Formula & Case & Theory & Remark & Result \\
\hline
a free-standing (010) film of 2 cation layers cut from polar orthorhombic (Pca21) Hf0.5Zr0.5O2 & polar axis c, Hf and Zr in alternate planes, in-plane lattice relaxed, with areas as cut, bare & r2SCAN+rVV10 & not checked against measurements; the film left that phase as it relaxed, and what it became depends on the search & spacing between cation layers 1 and 2 (counted from the surface, mean of both faces) 2.402 Å \\
slab model of the monoclinic HfO2 (110) surface (P21/c, free-standing, 8 cation layers) & HCl uptake: 3 per 38 Å² per face & r2SCAN+rVV10 & not checked against measurements & spacing between cation layers 1 and 2 (counted from the surface, mean of both faces) 1.597 Å; spacing between cation layers 2 and 3 (counted from the surface, mean of both faces) 2.038 Å; spacing between cation layers 3 and 4 (counted from the surface, mean of both faces) 1.550 Å; spacing between cation layers 4 and 5 (counted from the surface, mean of both faces) 2.070 Å \\